Computed values

MS-PBEl gives NbAu₂ [P6/mmm] a DOS near E_F (about ±0.2 eV) of 0.301 states/eV per atom and a mean Fermi speed of 6.651 10⁵ m/s.